At the SevenNet-0 (machine-learned potential) level, Ca2Co2BC in Imma, orthorhombic shows a volume of 17 Å³ per atom. At the rev-vdW-DF2 level, Si3GeS8 in I-42m shows an average electron effective mass of 0.49 m_0. According to DFT-HSE06, a neutral Sr vacancy (site 1 of 2) in Sr3GeSe4 in Pmn21 (32-atom cell) has a computed maximum gap around the Fermi energy of 1.348 eV and a computed energy of the lowest unoccupied state relative to the highest occupied state of 1.348 eV. According to DFT-r2SCAN, AgAuSn8 in C222 has a density of electronic states g(E) within roughly 0.4 eV on either side of the Fermi level of 0.400 states/eV per atom and a ΔE_mix vs. Ccce AuSn4 and Ccce AgSn4 of 0.614 meV/atom. At the GW (G₀W₀@r2SCAN) level, neutral H at an interstitial site in CsCl2 in I4/mmm, tetragonal (periodic cell with 30 atoms) shows a computed maximum gap around the Fermi energy of 4.836 eV and a computed energy of the lowest unoccupied state relative to the highest occupied state of 4.836 eV. According to DFT-PBEsol, Mg4Rh2PtAu in R-3m, rhombohedral has a density of electronic states g(E) within roughly 0.2 eV on either side of the Fermi level of 0.177 states/eV per atom, a VRH shear modulus G of 62.79 GPa, a VRH Young's modulus of 161.2 GPa, an elastic stiffness c11 of 221.5 GPa, an elastic stiffness c12 of 82.89 GPa and an elastic stiffness c13 of 68.45 GPa. At the DFT-HSE06 level, the (100) surface of Sr2Ca2Bi2S in I4/mmm (10.3 Å film) shows an electron affinity χ of 2.4 eV. At the r2SCAN+rVV10 level, Co substituting for C (site 1 of 2) in graphite (C) in P63/mmc (3.57% Co) (remark: doubtful: the moment doesn't fit the electron count, so bands are partly filled on this k-mesh) shows a 589 nm reflectivity of 26.30 %, a n at 589 nm of 2.416, a k at 589 nm of 1.202, a n at 193 nm of 0.720 and a k at 193 nm of 0.981. At the DFT-r2SCAN level, a neutral Ca vacancy in CaYZn4 in Immm (24-atom cell) shows an average outward displacement of the defect's nearest neighbors of -0.069 Å and a greatest distance moved by any host atom of 0.123 Å. At the MS0 level, F replacing O (5-fold site) in RbLiCrO4 in P31c, trigonal (F doping level: 4.17%) shows a net spin magnetisation per cell of 0.998 μ_B and a maximum atom-resolved spin moment of 0.957 μ_B. According to optPBE-vdW, a neutral Ta vacancy (site 2 of 2) in V3Ta2NbC6 in P4mm, tetragonal (48 atoms per supercell, pure elements as reference) (remark: doubtful: it includes the strain energy of another functional's geometry) has a formation enthalpy of 4.8 eV. According to DFT-PBEsol, the (101) Ta5RhPt4 surface in P4/mmm, tetragonal (thickness t = 11.1 Å) has a surface energy per unit area of 3.0 J m⁻². According to vdW-DF2, neutral Li at an interstitial site in Ca3CuRhO6 in C2/c, monoclinic (periodic cell with 44 atoms) (remark: doubtful: the cells may be in different spin or electronic states, so their differences needn't come from the stated change) has a computed maximum gap around the Fermi energy of 1.842 eV. According to DFT-r2SCAN, the (101) surface of Ca5Zn4Ga in P4/mmm (10.6 Å film) has a ⟨dNN⟩ of 3.025 Å, a film thickness (nucleus to nucleus) of 9.946 Å and a shortest interatomic contact of 2.672 Å. At the WC level, Ca3PClIBr in Pmmm, orthorhombic shows a computed band gap Eg of 1.3 eV. At the DFT-PBEsol level, the (101) TaV2W3 surface in P4/mmm, tetragonal (thickness t = 11.8 Å) shows a work function Φ of 4.0 eV. According to DFT-r2SCAN, In replacing Sn in AuAg2Sn in P4/mmm, tetragonal (on 1 of 8 sublattice sites) has a density of electronic states g(E) within roughly 0.4 eV on either side of the Fermi level of 0.295 states/eV per atom. At the DFT-PBEsol level, NbAu4 in I4/m, tetragonal shows a minimum optical phonon frequency ω_min at the Γ point (imaginary modes negative) of 82.62 1/cm. According to DFT-PBEsol, Ga replacing In in Lu2Ni2In in P4/mbm, tetragonal (on 1 of 6 sublattice sites) has a density of electronic states g(E) within roughly 0.4 eV on either side of the Fermi level of 0.680 states/eV per atom. According to DFT (LDA), Ge substituting for Sb in Sn2Sb2Te5 in P-3m1 (1 in 8) (remark: doubtful: it includes the strain energy of another functional's geometry) has an energy of substitution of -0.1 eV. At the DFT-PBEsol level, the (010) LaCrS3 surface in Pnma, orthorhombic (thickness t = 3.8 Å) (remark: doubtful) shows a surface energy per unit area of 0.6 J m⁻². According to vdW-DF-cx, a slab cut parallel to the (111) plane of Ti3Ga (thickness ≈ 9 Å, Au substituted for the outermost Ga) has a work function Φ of 3.9 eV. At the DFT-PBEsol level, Li6TaNb4VCo6Al6 in P1, triclinic shows a compression modulus of 137 GPa. At the DFT-r2SCAN level, Sb substituting for Si in SrPd2GaSi in P4/nmm (1 in 8) shows a density of electronic states g(E) within roughly 0.4 eV on either side of the Fermi level of 0.516 states/eV per atom.